| Crystal | Symmetry | Case | Theory | Remark | Workfunction [eV] |
|---|---|---|---|---|---|
| MgSc5Pt4 intermetallic | P4/mmm | (110) facet, 9.4 Å slab | HSE06 | - | 3.67 |
| ScMo5 intermetallic | Cmmm | (010) facet, 9.6 Å slab | optPBE-vdW | - | 4.16 |
| Cu6Zn intermetallic | R-3 | (10-11) facet, 8.5 Å slab | PBEsol | - | 4.37 |
| Y2Fe2CSn2 | C2/m | (010) facet, 8.1 Å slab | PBEsol | - | 4.21 |
| Sc3Zr intermetallic | P-6m2 | (11-20) facet, 6.5 Å slab | HSE06 | - | 3.20 |
| tantalum molybdenum nitride TaMoN | R3m | (11-20) facet, 5.9 Å slab | r2SCAN | - | 3.26 |
| Ti2MoAl | - | (110) film, about 14 Å thick, with W for the outermost Ti | HSE06 | - | 5.11 |
| Ti3RuPd4 intermetallic | P4/mmm | (110) facet, 9.0 Å slab | r2SCAN | - | 4.46 |
| Sc5IrIn4 intermetallic | P4/mmm | (110) facet, 8.9 Å slab | r2SCAN | - | 3.91 |
| NiCu3 | P4/mmm | (110) surface, 3.5 Å film | r²SCAN+SOC | - | 4.80 |
| zirconium palladium telluride Zr6PdTe2 | P-62m | (10-10) facet, 20.0 Å slab | PBEsol | - | 3.71 |
| AuIn8 intermetallic | I4/mmm | (101) facet, 8.2 Å slab | MS-B86bl | - | 3.81 |
| Ti3W3Al2 | R32 | (10-10) surface, 4.1 Å film | r2SCAN | - | 3.83 |
| Ce2Pd2Cd | P4/mbm | (100) surface, 3.8 Å film | PBEsol | - | 2.78 |
| barium silver gallium germanide BaAg2GaGe | - | (100) film, thickness t ≈ 9 Å (ordered-cell indices), Zn substitution at the outermost Ag sites | AM05 | - | 2.95 |
| Hf2WTiO8 | Immm | (001) surface, 10.1 Å film | PBEsol | doubtful | 3.70 |
| ZrPtIn | F-43m | (110) surface, 11.2 Å film | r2SCAN | - | 3.99 |
| V5W2Cr | I4/mmm | (100) surface, 4.2 Å film | r2SCAN | - | 4.73 |
| Pt5Zn4Ga intermetallic | P4/mmm | (101) facet, 11.2 Å slab | HSE06 | - | 4.73 |
| Pd13Sn2 intermetallic | P-1 | (001) facet, 15.4 Å slab | PBEsol | - | 4.82 |
| TiCoAgAl intermetallic | P4mm | (110) facet, 8.0 Å slab | r2SCAN | - | 4.18 |
| Pd2AgCu3 intermetallic | - | (101) film, approximately 8 Å thick, {310} in cubic notation | PBEsol | - | 4.62 |
| RuAl2 intermetallic | I4/mmm | (101) facet, 8.8 Å slab | HSE06 | doubtful: the k-mesh, or the interpolation on it, may be too coarse | 4.24 |
| Ca6Mg2N | Fm-3m | (111) surface, 5.9 Å film | HSE06 | - | 3.29 |